formula & case & method & remark & ground-state Bader charge of C [e] & final-state partial charge on C from Bader analysis, including the charge of the core hole [e] & number of electrons gained by the adsorbate on core-hole formation from Bader analysis, which overestimates the charge transfer & CLS_max − CLS_min for C 1s over like atoms (initial state) [eV] \\
\hline
amorphous SiO2 with 4.1 F per nm² & C atom (bonded to 2 H and 2 C; one of 2 alike) of intact adsorbed BuNH2, coverage 0.69 per nm² & r²SCAN on r²SCAN+rVV10 geometries & one small patch, and a learned potential made the glass; the surface is metastable, as it has a lower form & 0.03 & -1.08 & 0.06 & 0.33 \\